First-principles data

We ran DFT (r2SCAN) on the (Sc_{Hf} + W_{Hf}) complex in monoclinic HfO2 (P21/c, No. 14) (defect charge of +1) and found that its net Bader charge of one oxygen atom located 3.0 Å from the center of the defect, for the higher-valued of 2 kinds of site there is -1.28 e, its q_Bader(O) for one atom 3.3 Å from the defect center is -1.26 e, its q_Bader(Hf) for one atom 3.3 Å from the defect center is 2.66 e, its q_Bader(O) for one atom 3.4 Å from the defect center is -1.35 e, its O Bader charge averaged over 2 atoms located 3.8 Å from the center of the defect is -1.31 e and its Hf Bader charge averaged over 2 atoms located 4.4 Å from the center of the defect is 2.65 e.

When a C atom (bonded to O and Mo, and to Cu of the surface) of intact adsorbed Mo(CO)6 on clean Cu2O(111) (surface coverage 0.81 nm⁻²) is calculated with r2SCAN on r2SCAN+rVV10 geometries (remark: another termination may be more stable; the surface is metastable, as it has a lower form; partly dissociated, with a bond stretched by over 18%; includes a rearrangement of the slab; a bond of the surface opens; less sure, as electrons probably drifted into a level that the hole pulls down), the Bader charge on core-ionised C, counting the hole's positive charge is 0.13 e and the Bader electron gain ΔN of the adsorbate in response to core ionization (overestimates the transferred charge) is 0.58.

We ran TASK on an Al vacancy near the interface of pseudomorphic Al0.25Ga0.75N on GaN(0001) (1.0 Å into Al0.25Ga0.75N from interface 2, N-face GaN (000-1) / Al0.25Ga0.75N, 4-fold N coordination) (remark: one site in one model; a broken-symmetry spin state; the same calculation in HSE06 missed its lab check) and found that its effective correlation energy U for defect charge q = 0 is 0.87 eV.

We ran DD-PBE0 on HSE06 geometries on the (F_{O} + Zn_{Al}) complex in α-Al2O3 (R-3c, No. 167) (charge +1, spin 1/2, about C1 symmetry, nucleus: Al with 6 O at 1.83 to 1.99 Å, 1.91 Å from the atom with the most spin) and found that its ²⁷Al CQ is -3.27 MHz and its N↑ − N↓ in the atom's Voronoi cell is -0.008 electrons.

When an O atom (neighbours Zn at 1.89 Å (which has 3 O), Zn at 1.94 Å (4 O), Zn at 1.98 Å (4 O), Zn at 2.00 Å (4 O); 3.04 Å from the defect) at an O vacancy (charge +2; the missing O was bonded to 1 In and 3 Zn; nearest metals Zn at 2.4 Å, Zn at 2.5 Å, Zn at 2.7 Å, Zn at 3.1 Å and In at 3.1 Å) in indium zinc oxide (amorphous, 1 In per 5 Zn) is calculated with r2SCAN with a full core hole (remark: such values missed their lab check; a learned potential made the glass; includes a lasting rearrangement of the glass), the O K-edge XANES onset shift (same atom, with defect minus without) is -0.10 eV and the O K-edge XAS centroid shift vs. the same atom in the defect-free structure is 0.19 eV.

When randomly placed Si atoms on Al sites in AlIr (Pm-3m, No. 221) (mean over directions with stationary atoms, defect-to-lattice-site ratio 2.8:100, or 6% of the aluminum positions) is calculated with r2SCAN + Kubo-Greenwood on PBEsol geometries (remark: over 15% unsure, as the sampled cells differ; the extrapolation to zero broadening is over 20% unsure; unreliable and perhaps mostly an artifact, as the method gives even the perfect crystal a sizable resistivity), the ρ0 is 6.0 μΩ cm and the ratio of residual resistivity ρ0 to defect content is 2.1 μΩ cm per % of sites.

We ran r2SCAN+rVV10 on a 6-atom Sb cluster on the β-Si3N4(10-10) surface with NH2 and NH groups at 4.5 and 4.5 per nm², respectively (lowest-energy 3D or upright configuration) and found that its d_min(Sb-Sb) in the cluster is 2.85 Å, its shortest bond length to surface H is 3.01 Å, its overall charge state of the cluster from Bader charge analysis is 0.04 e, its sum of the Hirshfeld spin moments of the cluster atoms is 0.0 Bohr magnetons and its binding energy of the cluster to the surface, relative to the free cluster in the same frozen geometry (positive if bound) is 0.96 eV.

We ran DFT (r2SCAN) on a Ga atom (bonded to 4 O; 3.69 Å from the defect) at an O vacancy (charge 0; the missing O was bonded to 3 Ga; nearest metals Ga at 1.4 Å, Ga at 1.6 Å, Ga at 2.6 Å, Ga at 3.3 Å and Ga at 3.3 Å) in gallium zinc oxide (amorphous, 5 Ga per 1 Zn) (remark: such values missed their lab check; a learned potential made the glass; includes a lasting rearrangement of the glass) and found that its C_Q(⁷¹Ga) is -17.3 MHz and its quadrupolar asymmetry is 0.59.

We ran HSE06 + transition-state theory with r2SCAN prefactors on H interstitial in amorphous In-Ga-Zn-O (In:Ga:Zn = 4:1:1) (N = 174 atoms, sample 3) (remark: a learned potential made the glass; the activation energy is too high, to judge by measurements) and found that its Ea of defect diffusion in charge state +1, 100–400 °C is 1.13 eV and its log10 D0 (cm²/s), q = +1, 100–400 °C is -2.3.

When N on O's site with added H near the interface of amorphous Al2O3 on amorphous InGaZnO4 (6.5 Å into the amorphous InGaZnO4 from interface 1) is calculated with HISS (remark: one site in one model; includes a wider rearrangement of the stack; the passivant doesn't stay bonded at the defect; an unsure charge correction; not checked against measurements), the H binding energy at fixed charge state q = +4 (free-atom reference, positive = bound) is 4.26 eV.

We ran r2SCAN+rVV10 on the reaction H2 → H* + H* (dissociative adsorption) on clean α-quartz SiO2(0001) with its dangling bonds closed by Si-O-Si linkages (slab area 1.44 nm² per cell) (remark: another bond may react more easily; may be largely strain; charges from the smooth valence density) and found that its q_Bader of the atoms that came from the gas, with the products adsorbed is 0.02 e.

When a vacant Si site near the boundary between SiO2 and a Si(111) substrate (Si side of interface 1, depth 8.0 Å, site with 4 Si neighbors, EF = E_VBM of Si, Si reference) is calculated with HISS (remark: one site in one model; not checked against measurements), the formation energy (q = +2) is 4.31 eV, the formation energy (q = +1) is 4.29 eV, the formation energy (q = 0) is 4.61 eV and the formation energy (q = -2) is 6.84 eV.

When an O atom (neighbours In at 2.08 Å (which has 6 O), In at 2.11 Å (6 O), In at 2.14 Å (5 O), In at 2.32 Å (6 O)) in indium gallium oxide (amorphous, 2 In per 1 Ga) (undefected host, quenched structure no. 2, broadening width 1 eV, energies corrected to reproduce the experimental peak in ZnO) is calculated with r2SCAN with half a core hole (remark: such values missed their lab check; a learned potential made the glass), the O K-edge absorption threshold (taken at a cross-section of 0.25 Mb) is 531.76 eV, the O K-edge XAS centroid (528–548 eV) is 538.76 eV, the E_peak (O K-edge XAS, peak 1 of 3) is 533.3 eV, the absorption peak position E_peak at the O K edge (peak 2 of 3) is 535.8 eV and the energy position of peak 3 of 3 in the O K-edge absorption spectrum is 539.9 eV.

When BaF2 (Fm-3m, No. 225) (fluorite, sheared on the (111) plane in the [11-2] direction, all other stresses relaxed to zero) is calculated with HSE06 on r2SCAN geometries (remark: the same calculation in r2SCAN missed its lab check; in r2SCAN an instability sets in before the peak), the τ_ideal (est. at r2SCAN γ_peak) is 8.66 GPa.

We ran ωB97X-D3(BJ) on gaseous Hf(CH3CH(CH3)O)I3 and found that its electric dipole magnitude is 3.60 D.

We ran RPBE//rev-vdW-DF2 on the reaction TaI5* → TaI4* + I* on Si-terminated TaSi2(10-12) precovered with 6.5 I per nm² (1.53 nm² cell) (remark: the surface itself rearranges; an adsorbed state may be short-lived; it may split as it lands; the search may have missed a lower arrangement of the layer; the barrier may be too low, as DFT didn't follow the whole path; the reactant is unbound in this method, so this means little) and found that its reaction barrier measured from the adsorbed reactant is 1.07 eV.

We ran DFT (r2SCAN) on diffusion of C atoms along the Σ5 (210) symmetric tilt grain boundary ([001] tilt axis) in bcc W (remark: this method missed its lab check; may depend on the cell's width) and found that its diffusion activation energy along [001], including any defect formation is 1.13 eV, its minimum activation energy over directions, referenced to bulk diffusion is -0.48 eV and its activation energy in the easiest direction minus the bulk value, plus the segregation energy is -3.35 eV.

We ran TASK on r2SCAN+rVV10 geometries on 2H-WS2:V (P63/mmc, [V] = 5.7×10²⁰ cm⁻³, 3.12% of W sites) (non-SOC calculation, bulk layered phase, ordered array of charge-neutral dopants, undoped lattice constants from r2SCAN+rVV10) (remark: not checked against measurements) and found that its number of valence-band holes per acceptor is 1.

We ran RPBE on the Σ13 (431)[-111] symmetric tilt grain boundary in bcc Mo (tension ⊥ GB, T = 0 K, fixed lateral cell, 40-site bicrystal, min. width 2.7 Å, GB–GB distance 13 Å, E_cut 450 eV, ε vs. clean bicrystal length, tension > 0) and found that its normal stress at 0% strain is -0.3 GPa, its normal stress at 3% strain is 8.6 GPa, its normal stress at 6% strain is 15.8 GPa, its normal stress at 9% strain is 21.4 GPa, its normal stress at 12% strain is 25.4 GPa and its normal stress at 13.5% strain is 26.5 GPa.

When a C atom (bonded to 2 F, and to 2 Si and 2 Ti of the surface) of intact adsorbed CF2 on bare TiSi2 (001) substrate (C54 phase) (surface coverage 0.64 nm⁻²) is calculated with RPBE ΔSCF on r2SCAN+rVV10 geometries (remark: not checked against measurements; the thin slab distorts; the surface is metastable, as it has a lower form; at best metastable, as a reacted form is lower), the C 1s BE shift from C with 2 bonded F neighbors in CF2 vapor (WF of the adsorbate-free surface added) is -7.15 eV.

We ran DFT (PBEsol) on the band of the Si-Si stretch of SiH bonded to two Cl and Si (mixed with the symmetric Si-Cl stretch of Cl bonded to Si; motion of the slab's own bonds; one mode per cell) at the reacting site after the step SiH2Cl2(g) → SiHCl2* + H* (at the two atoms of one dimer (bare Si and bare Si)) on clean Si(001)-2×1 (2.4 nm² cell) (remark: the product may have lower forms) and found that its harmonic wavenumber is 437 cm⁻¹.

We ran LC-ωPBE-D3(BJ)/SMD//B3LYP-D4 on the oxidation of the Si-Si bond in the silicon cluster model SiHF2-SiH3 by aqueous H2O2/HCl (nonconcerted oxidation, 3 additional explicit H₂O, 1 M preformed etchant complex) (remark: this method missed its lab check) and found that its ΔG‡ at 25 °C (maximum rise in G from the reactants or any prior minimum) is 93.0 kJ mol⁻¹ and its log10 k (Eyring, per bond, k in s⁻¹, 25 °C, 1 M preassociated etchant) is -3.5.

When Ga vacancy near the pseudomorphic Al0.5Ga0.5N/GaN(0001) interface (distance 1.6 Å into the Al0.5Ga0.5N from interface 1, Ga-face GaN(0001) against Al0.5Ga0.5N, site coordinated by 4 N) is calculated with HISS (remark: one site in one model; the same calculation in HSE06 missed its lab check), the thermodynamic charge-state transition energy (0/-1) from the valence band top of GaN is 1.68 eV, the thermodynamic charge-state transition energy (-1/-2) from the valence band top of GaN is 2.18 eV and the thermodynamic charge-state transition energy (-2/-3) from the valence band top of GaN is 2.66 eV.

We ran hybrid DFT (HSE06) on the (Be_{Ga} + Cd_{Ga}) complex in wurtzite GaN (P63mc, No. 186) (ground-state structure at each charge state q) (remark: not checked against measurements) and found that its trace of the relaxation volume tensor for q = -1, EF at the VBM is 1.4 Å^3, its relaxation volume for q = -1, EF at the CBM is -4.7 Å^3, its strain derivative of the defect formation energy, dE_f/dε, for biaxial tension in the (001) plane, q = -1, EF at the VBM is 13 meV/%, its lowest slope of formation energy vs. tensile strain among defect orientations, uniaxial stress along [100], charge -1, Fermi level at the valence band maximum is -16 meV/% and its upper limit over orientations of the formation energy vs. tensile strain slope, uniaxial stress along [100], charge -1, Fermi energy at the valence band edge is 15 meV/%.

We ran r2SCAN + Kubo-Greenwood on PBEsol geometries on randomly placed Mg atoms on Ru sites in AlRu (Pm-3m, No. 221) (mean over directions with stationary atoms, defect-to-lattice-site ratio 2.8:100, or 6% of the ruthenium positions) and found that its ρ0 is 23.2 μΩ cm and its ratio of residual resistivity ρ0 to defect content is 8.2 μΩ cm per % of sites.

We ran HSE06 on r2SCAN geometries on an extra Ir atom in amorphous Na2Si2O5 (charge 0, mean over cells) (remark: not checked against measurements; a learned potential made the glass) and found that its Em for migration 10 Å away from the lowest-energy site is 2.55 eV.

We ran LAK on r2SCAN geometries on a Ga atom (bonded to 5 O at 1.81 to 2.08 Å) in amorphous Ga-Zn oxide (Ga:Zn = 2:1) (defect-free, quenched sample 4) (remark: such values missed their lab check; a learned potential made the glass) and found that its C_Q(⁷¹Ga) is -19.7 MHz.

When Si_{S} in ordered ZnSe0.25S0.75 (P-43m, No. 215) (alloy with ordered site occupancies, growth conditions best suited to forming the defect, μ_Si − μ_Si(elemental) = 0 eV, μ_S − μ_S(elemental) = -1.97 eV) is calculated with r2SCAN with HSE06 band edges (remark: not checked against measurements), the formation energy at the VBM for charge state +3 is 0.92 eV, the formation energy at the VBM for charge state +2 is 1.34 eV, the formation energy at the VBM for charge state +1 is 1.88 eV, the formation energy at the VBM for charge state 0 is 2.59 eV, the formation energy at the VBM for charge state -1 is 4.28 eV and the formation energy at the VBM for charge state -2 is 6.71 eV.

We ran r2SCAN+rVV10 on a surface Co atom (bonded to 9 Co, and to Cl and W of the adsorbate; 0.1 Å above the adsorbate-free surface's top heavy atom; one of 4 alike) beside reacted WCl6 (split into Cl4W (on Co) and 2 × Cl (on Co)) on uncovered (0001) face of cobalt (surface coverage 1.19 nm⁻²) (remark: other products may be lower) and found that its shortest Co–Co bond length is 2.42 Å, its maximum Co–Co bond length is 2.52 Å, its distance from surface Co to the bonded Cl atom of the adsorbate is 2.49 Å and its distance from surface Co to the bonded W atom of the adsorbate is 2.92 Å.

We ran RPBE//rev-vdW-DF2 on the reaction SiH2I2* → SiHI2* + H* on Ni-terminated δ-Ni2Si(100) (axes b < a < c) precovered with 2.9 CH2CHCH2 per nm² (1.05 nm² cell) (remark: not checked against measurements; the layer rearranges into a higher form than its reference, and a lower one may exist; it may split as it lands) and found that its surface reaction energy ΔE, each adsorbate in its own cell is 0.14 eV.

We ran r2SCAN on HSE06 geometries on Ni_{Si} in zinc-blende Si0.5Ge0.5 (an ordered alloy, charge +1, spin 1/2, about C3v symmetry, nucleus: Si with 4 Ge at 2.40 Å, 7.84 Å from the atom with the most spin, mean of 3 alike) (remark: sensitive to the k-mesh; the isotropic part lacks core polarization) and found that its ²⁹Si isotropic hyperfine coupling constant is -5.76 MHz and its b(²⁹Si) (A∥ = a + 2b) is -1.31 MHz.

We ran r2SCAN on HSE06 geometries on the (Al_{Y} + Ca_{Y}) complex in cubic Y2O3 (Ia-3, No. 206) (charge 0, spin 1/2, on the Y site with 6 O at a mean 2.28 Å and the Y site with 6 O at a mean 2.28 Å, about C1 symmetry, nucleus: Y with 6 O at 2.24 to 2.35 Å, 5.0 Å from the atom with the most spin) (remark: a lower, rearranged state exists) and found that its N↑ − N↓ in the atom's Voronoi cell is 0.002 electrons.